Calculated properties

| formula | space group | theory | remark | magnetic moment per atom [μB/atom] |
|---|---|---|---|---|
| Ni21Ti2B6 | Fm-3m, No. 225 | r2SCAN | the magnetic order is undecided | 0.0 |
| Li2Si2O5 | Ccc2, No. 37 | r2SCAN | - | 0.0 |
| chalcopyrite SnBeP2 | - | r2SCAN | - | 0.0 |
| YSb3Te6 | R3m, No. 160 | r2SCAN | - | 0.0 |